Simulation summary

At the r²SCAN level, FeScSi [Pnma] shows a largest atomic moment of 2.43 μB, a magnetisation of 0.00 T, a size of the spin polarisation at Fermi level of 0.00 % and a lead of parallel spins over the best other order of -38 meV per magnetic atom.

At the r²SCAN level, InPt4Sc3 [Pmma] shows a volume of 17.7 Å³/atom.

According to r²SCAN, OsScO4 [P21212] has a net magnetic moment of 0.00 μB/atom.

According to r²SCAN, Ni2WV [P-1] has a density of 11.75 g/cm³, an energy above competing phases of 61 meV/atom, a cohesive energy of 5.61 eV/atom and a states at Fermi level of 0.68 per eV per atom.